compound & case & functional & d$_{min}$(Ta-Al) at the Ta solute [Å] & d$_{min}$(Ta-Ir) at the Ta solute [Å] & Hirshfeld-projected local moment on the Ta impurity atom [μB] & Voronoi polyhedral volume of the Ta solute atom [Å³] \\
\hline
Ta→Ir substitution (Ta in place of Ir) at the Σ3 (112)[1$\bar{1}$0] symmetric tilt GB in CsCl-structure IrAl & optimal segregation site, A = 0.88 nm² per solute atom & r2SCAN & 2.61 & 2.88 & 0.00 & 14.8 \\